Calculated properties

CaEr3Co7Si7 (P4/nmm, #129) / r2SCAN / crystallographic density Dx 7.11 g/cm^3 / E_compound − E_competing phases 1 meV/atom / density of states at the Fermi energy 0.40 per eV per atom
LiMg26Se26At (F-43m, #216) / HSEsol / crystallographic density Dx 3.41 g/cm^3 / E_compound − E_competing phases 53 meV/atom